Calculated properties

crystal & system & functional & remark & stable charge across the gap of In0.5Ga0.5As [e] \\
\hline
As dangling bond backed by one each of Al, Ga and In, with an Cl atom added, near the interface of Al$_{2}$O$_{3}$ on As-terminated In$_{0.5}$Ga$_{0.5}$As(001) & 1.1 Å deep in In$_{0.5}$Ga$_{0.5}$As, interface 1, top As-terminated In$_{0.5}$Ga$_{0.5}$As(001)/Al$_{2}$O$_{3}$ interface & HISS & one site in one model; shallow levels aren't counted; a lower structure may be missing; the passivant doesn't stay bonded at the defect; the defect moves or rebonds away from this site & 0.00 \\